First-principles data

SnGe2SeTe2 (Immm)
functional: DFT-r2SCAN
average volume per atom: 26.8 Å3/atom